Calculated properties

Calculations on the gas-phase dissociative ionization e⁻ + GeBr3 → GeBr2 + Br⁺ + 2 e⁻ with ωB97M-V//ωB97X-D3(BJ) (remark: not checked against measurements) yield a thermochemical reaction threshold ΔE(0 K) of 13.09 eV.

Calculations on the gas-phase ion-pair formation e⁻ + BF(OH) → B(OH)⁺ + F⁻ + e⁻ with PBE0-D3(BJ)//ωB97X-D3(BJ) (remark: not checked against measurements) yield a thermochemical reaction threshold ΔE(0 K) of 11.51 eV.

Calculations on the gas-phase DEA channel SnCl2(AsH3) + e⁻ → SnCl(AsH3)⁻ (as loosely bound fragments) + Cl with B2GP-PLYP-D3(BJ)//ωB97X-D3(BJ) (remark: not checked against measurements) yield a thermochemical reaction threshold ΔE(0 K) of 2.83 eV.

With r2SCAN-D4//ωB97X-D3(BJ), we obtain for the gas-phase reaction e + WI3 → WI2 + I⁺ + 2e (remark: not checked against measurements; includes a large, rough spin-orbit shift) a thermochemical reaction threshold ΔE(0 K) of 13.50 eV.